Simulation summary

When an O atom (bonded to 4 In at 2.09 to 2.32 Å) in amorphous InGaZnO4 (defect-free, quenched sample 3) is calculated with LAK on r2SCAN geometries (remark: such values missed their lab check; a learned potential made the glass), the quadrupole coupling C_Q of ¹⁷O is 3.60 MHz.